Calculated properties

According to r2SCAN shifted to the HSE06 gap, AmZrO3 in Pnma has a long-wavelength index of refraction of 2.64, a high-frequency dielectric constant of 7.00, a n(589 nm) of 3.16, a zero-frequency electronic birefringence Δn(0) of 0.059, a birefringence Δn at 589 nm of 0.103 and a photon energy hν at the 1 per micron onset of direct absorption of 1.58 eV.
At the r2SCAN+rVV10 shifted to the HSE06 gap level, monoclinic Ag2HgGeTeS3 in Cm, No. 8 shows a long-wavelength index of refraction of 2.88, a high-frequency dielectric constant of 8.29, a n(589 nm) of 3.11, a zero-frequency electronic birefringence Δn(0) of 0.110, a birefringence Δn at 589 nm of 0.393 and a photon energy hν at the 1 per micron onset of direct absorption of 0.99 eV.
At the r2SCAN shifted to the HSE06 gap level, tetragonal Ra2CuAmO6 in I4/mmm, No. 139 shows a long-wavelength index of refraction of 2.61, a high-frequency dielectric constant of 6.80, a n(589 nm) of 3.07, a zero-frequency electronic birefringence Δn(0) of 0.602, a birefringence Δn at 589 nm of 1.355 and a photon energy hν at the 1 per micron onset of direct absorption of 1.80 eV.
According to r2SCAN+rVV10 shifted to the HSE06 gap, monoclinic C5H10F2N2 in C2/c, No. 15 has a long-wavelength index of refraction of 1.55, a high-frequency dielectric constant of 2.40, a n(589 nm) of 1.56, a zero-frequency electronic birefringence Δn(0) of 0.035, a birefringence Δn at 589 nm of 0.036 and a reciprocal dispersive power of 74.
According to r2SCAN+rVV10 shifted to the HSE06 gap, monoclinic NaAg2SnCl8 in P2/m, No. 10 has a long-wavelength index of refraction of 3.02, a high-frequency dielectric constant of 9.10, a n(589 nm) of 1.95, a zero-frequency electronic birefringence Δn(0) of 2.321, a birefringence Δn at 589 nm of 0.193 and a photon energy hν at the 1 per micron onset of direct absorption of 0.50 eV.
At the r2SCAN shifted to the HSE06 gap level, monoclinic CaAgF6 in C2/m, No. 12 shows a long-wavelength index of refraction of 2.10, a high-frequency dielectric constant of 4.43, a n(589 nm) of 2.92, a zero-frequency electronic birefringence Δn(0) of 0.520, a birefringence Δn at 589 nm of 1.730 and a photon energy hν at the 1 per micron onset of direct absorption of 2.07 eV.
According to r2SCAN+rVV10 shifted to the HSE06 gap, monoclinic GaUBr6 in C2/m, No. 12 has a long-wavelength index of refraction of 2.34, a high-frequency dielectric constant of 5.49, a n(589 nm) of 1.90, a zero-frequency electronic birefringence Δn(0) of 0.490, a birefringence Δn at 589 nm of 1.062 and a photon energy hν at the 1 per micron onset of direct absorption of 1.56 eV.
At the r2SCAN+rVV10 shifted to the HSE06 gap level, C3H5ClCu2N4S in C2/c shows a long-wavelength index of refraction of 1.87, a high-frequency dielectric constant of 3.51, a n(589 nm) of 1.93, a zero-frequency electronic birefringence Δn(0) of 0.134, a birefringence Δn at 589 nm of 0.153 and a reciprocal dispersive power of 19.
At the r2SCAN+rVV10 shifted to the HSE06 gap level, monoclinic RuHBrCl6 in C2, No. 5 shows a long-wavelength index of refraction of 2.24, a high-frequency dielectric constant of 5.02, a n(589 nm) of 2.09, a zero-frequency electronic birefringence Δn(0) of 0.618, a birefringence Δn at 589 nm of 0.396 and a photon energy hν at the 1 per micron onset of direct absorption of 1.62 eV.
At the r2SCAN+rVV10 shifted to the HSE06 gap level, monoclinic C2H3CdCl2N3S in P21/c, No. 14 shows a long-wavelength index of refraction of 1.84, a high-frequency dielectric constant of 3.37, a n(589 nm) of 1.87, a zero-frequency electronic birefringence Δn(0) of 0.219, a birefringence Δn at 589 nm of 0.241 and a reciprocal dispersive power of 31.
According to r2SCAN+U shifted to the HSE06 gap, cubic potassium hexafluoromolybdate(III) in Fm-3m, No. 225 has a long-wavelength index of refraction of 1.46, a high-frequency dielectric constant of 2.13, a n(589 nm) of 1.47, a reciprocal dispersive power of 66, a photon energy hν at the 1 per micron onset of direct absorption of 7.23 eV and a calculated excess of the optical onset over the energy gap of 3.73 eV.
According to r2SCAN+rVV10 shifted to the HSE06 gap, Mg2SiSe4 in I-42m has a long-wavelength index of refraction of 2.21, a high-frequency dielectric constant of 4.89, a n(589 nm) of 2.31, a zero-frequency electronic birefringence Δn(0) of 0.055, a birefringence Δn at 589 nm of 0.056 and a reciprocal dispersive power of 17.